Calculated properties

With ωB97M-V/SMD//B3LYP-D4, we obtain for the intermediate in the aqueous cleavage of the Si-C bond of Si(CH2SiH3)F2-CH2SiH3 (a cluster model of SiC or SiCO) by F⁻ (3 further explicit waters, etchant at 1 mol/L, associative path; at this point: adduct) a WBI of the Si–C bond to the leaving group of 0.78, an IAO partial charge of the central Si of 1.78 e and a net atomic charge of the leaving C from IAO population analysis of -1.10 e.
With ωB97M-V/SMD//B3LYP-D4, we obtain for the first transition state in the aqueous cleavage of the Si-C bond of Si(OSiH3)3-CH3 (a cluster model of a low-k organosilicate) by two HF (3 further explicit waters, etchant at 1 mol/L, its parts already together, associative path; at this point: Si-F forms and H transfer) a WBI of the Si–C bond to the leaving group of 0.82, an IAO partial charge of the central Si of 1.78 e, a net atomic charge of the leaving C from IAO population analysis of -0.91 e and a Si-F Wiberg bond order (forming bond) of 0.24.
With ωB97M-V/SMD//B3LYP-D4, we obtain for the transition state in the aqueous cleavage of the Si-C bond of SiF3-CH3 (a cluster model of a low-k organosilicate) by acid hydrolysis with H3O⁺ (no further explicit waters, etchant at 1 mol/L, direct path with no adduct; at this point: Si-O forms, Si-C breaks and H transfer) a WBI of the Si–C bond to the leaving group of 0.49, an IAO partial charge of the central Si of 2.11 e, a net atomic charge of the leaving C from IAO population analysis of -0.93 e and a Si-O Wiberg bond order (forming bond) of 0.21.
With ωB97M-V/SMD//B3LYP-D4, we obtain for the intermediate in the aqueous cleavage of the Si-C bond of Si(CH2SiH3)2F-CH2SiH3 (a cluster model of SiC or SiCO) by HF (3 further explicit waters, etchant at 1 mol/L, associative path; at this point: adduct) a WBI of the Si–C bond to the leaving group of 0.80, an IAO partial charge of the central Si of 1.59 e and a net atomic charge of the leaving C from IAO population analysis of -1.07 e.
With ωB97M-V/SMD//B3LYP-D4, we obtain for the first transition state in the aqueous cleavage of the Si-C bond of Si(CH3)3-CH3 (a cluster model of a low-k organosilicate) by HF (3 further explicit waters, etchant at 1 mol/L, direct path with no adduct; at this point: H transfer) a WBI of the Si–C bond to the leaving group of 0.45, an IAO partial charge of the central Si of 1.50 e and a net atomic charge of the leaving C from IAO population analysis of -0.85 e.
Calculations on the first transition state in the aqueous cleavage of the Si-C bond of SiF3-CH3 (a cluster model of a low-k organosilicate) by F⁻ with NH4⁺ (3 further explicit waters, etchant at 1 mol/L, its parts already together, associative path; at this point: Si-F forms) with ωB97M-V/SMD//B3LYP-D4 yield a WBI of the Si–C bond to the leaving group of 0.85, an IAO partial charge of the central Si of 2.00 e, a net atomic charge of the leaving C from IAO population analysis of -0.96 e and a Si-F Wiberg bond order (forming bond) of 0.06.
Calculations on the second transition state in the aqueous cleavage of the Si-C bond of Si(OH)3-CH3 (a cluster model of a low-k organosilicate) by HF (3 further explicit waters, etchant at 1 mol/L, associative path; at this point: Si-C breaks and 2 H transfers) with ωB97M-V/SMD//B3LYP-D4 yield a WBI of the Si–C bond to the leaving group of 0.40, an IAO partial charge of the central Si of 1.88 e and a net atomic charge of the leaving C from IAO population analysis of -0.94 e.
With ωB97M-V/SMD//B3LYP-D4, we obtain for the first transition state in the aqueous cleavage of the Si-C bond of Si(CH2SiH3)(OH)2-CH2SiH3 (a cluster model of SiC or SiCO) by HF (3 further explicit waters, etchant at 1 mol/L, dissociative path; at this point: Si-C breaks and H transfer) a WBI of the Si–C bond to the leaving group of 0.54, an IAO partial charge of the central Si of 1.77 e and a net atomic charge of the leaving C from IAO population analysis of -1.11 e.